Calculated properties

NbCo2 in Fd-3m, neutral Co vacancy, 24-atom cell, Co-rich by SevenNet-0 (machine-learned potential) -> formation energy E$_{f}$ 1.3 eV
GeSi3C3Sn in P3m1, neutral Sn interstitial, 32-atom cell, from the pure elements by PET-OMat-S (machine-learned potential) -> formation energy E$_{f}$ 4.1 eV